| Formula | Symmetry | Functional | Magnetic moment [μB/atom] |
|---|---|---|---|
| Pt3CaAs | P4/nmm | DFT (r2SCAN) | 0.00 |